First-principles data

An O atom (bonded to 3 Ga; to 3 Ga and 1 Zn without the defect; 3.39 Å from the defect) at interstitial H (charge -1; as a hydroxyl; nearest metals In at 2.6 Å, Ga at 2.6 Å, In at 2.7 Å, Ga at 2.8 Å and In at 2.8 Å) in amorphous oxide with a metal composition of In:Ga:Zn = 2:3:1 was studied in HSE06 on r2SCAN geometries (remark: such values missed their lab check; a learned potential made the glass; metals trap two of the electrons, and in HSE06 such forms are almost never as stable as charge +1; includes a lasting rearrangement of the glass), where its NQCC C_Q for ¹⁷O equals 4.85 MHz.
An O atom (bonded to 1 Ga and 3 Zn; 3.19 Å from the defect) at an O vacancy holding one H (charge +1; as H on metal; the missing O was bonded to 1 In, 1 Ga and 2 Zn; nearest metals Zn at 1.9 Å, Zn at 2.0 Å, Ga at 2.4 Å, In at 2.4 Å and Zn at 2.9 Å) in amorphous oxide with a metal composition of In:Ga:Zn = 1:3:6 was studied in LAK on r2SCAN geometries (remark: such values missed their lab check; a learned potential made the glass), where its NQCC C_Q for ¹⁷O equals -2.91 MHz.
An O atom (bonded to 3 Ga; 2.92 Å from the defect) at an O vacancy (charge 0; the missing O was bonded to 3 Ga; nearest metals Ga at 1.5 Å, Ga at 1.6 Å, Ga at 2.1 Å, Ga at 3.2 Å and Ga at 3.4 Å) in amorphous Ga2O3 was studied in DFT (r2SCAN) (remark: such values missed their lab check; a learned potential made the glass; the sign means little, as η is near 1), where its NQCC C_Q for ¹⁷O equals 3.72 MHz and its quadrupole asymmetry parameter η equals 0.92.
An O atom (bonded to 3 In and 1 Zn at 2.10 to 2.20 Å) in In-Zn-O in the amorphous phase (In:Zn at. ratio 2:1) (no defects, quench #4) was studied in LAK on r2SCAN geometries (remark: such values missed their lab check; a learned potential made the glass), where its NQCC C_Q for ¹⁷O equals 1.44 MHz.